wurtzite-derived BeSiN2 was studied in r²SCAN+rVV10, where its rigidity modulus equals 188 GPa and its Young modulus equals 447 GPa. SrLa2Bi2O2 [I4/mmm] was studied in r²SCAN, where its rigidity modulus equals 22 GPa and its Young modulus equals 58 GPa. YMo2Si [Cmcm] was studied in r²SCAN, where its rigidity modulus equals 45 GPa and its Young modulus equals 121 GPa. Sr2AgCu2V3O12 [C2/c] was studied in r²SCAN+U, where its rigidity modulus equals 32 GPa and its Young modulus equals 84 GPa. Within r²SCAN+rVV10, BiInTe2 [R-3m] is found to have a rigidity modulus of 24 GPa and a Young modulus of 60 GPa. Within r²SCAN, CaPtO3 [Cmcm] is found to have a rigidity modulus of 81 GPa and a Young modulus of 209 GPa. Within r²SCAN, Be2PN3 [Pnma] is found to have a rigidity modulus of 181 GPa and a Young modulus of 428 GPa. Within r²SCAN+rVV10, Ba3La2Ge2Se4 [R3m] is found to have a rigidity modulus of 25 GPa and a Young modulus of 64 GPa.